First-principles data

compound & space group & method & result & experiment \\
\hline
CaBiFeO4 & Pmc2_1 & r2SCAN+U & density ρ 6.50 g/cm3; energy above the convex hull of competing phases 75 meV per atom & - \\
CuAuGe & P4/nmm & r²SCAN & density ρ 11.55 g/cm3; energy above the convex hull of competing phases 113 meV per atom; cohesive energy 3.66 eV atom⁻¹; DOS(E_F) 0.34 per eV per atom & - \\
ordered GeSe0.8S0.2 & Cm & r2SCAN+rVV10 & density ρ 5.24 g/cm3; energy above the convex hull of competing phases 64 meV per atom; cohesive energy 3.61 eV atom⁻¹ & - \\
Pd2CuHg & P4/mmm & r²SCAN & density ρ 12.93 g/cm3; energy above the convex hull of competing phases -2 meV per atom; cohesive energy 3.32 eV atom⁻¹; DOS(E_F) 0.23 per eV per atom & - \\
LaMgTiN3 & Cc & r²SCAN & density ρ 5.44 g/cm3; energy above the convex hull of competing phases 8 meV per atom; cohesive energy 5.66 eV atom⁻¹ & - \\
PtSc2S4 & P-1 & r2SCAN+rVV10 & density ρ 4.81 g/cm3; cohesive energy 5.51 eV atom⁻¹ & - \\
ScNiCuAl & F-43m & r²SCAN & density ρ 5.72 g/cm3; energy above the convex hull of competing phases 20 meV per atom; cohesive energy 4.55 eV atom⁻¹; DOS(E_F) 0.55 per eV per atom & - \\
BN & P63mc & r²SCAN & density ρ 3.50 g/cm3; energy above the convex hull of competing phases 62 meV per atom; cohesive energy 6.81 eV atom⁻¹ & BN (c-BN, diamond-like, F-43m): density = 3.43 g/cm³; BN (phase not stated): cohesive energy = 6.68 eV per atom (heats of formation) \\